Al2 Cu1 in No. 140, interstitial F diffusion | PBEsol on rescaled r2SCAN geometries (remark: not checked against measurements) | classical migration barrier in the [001] direction (no zero-point correction) 0.28 eV | activation energy for migration parallel to [001] including r2SCAN zero-point energy 0.24 eV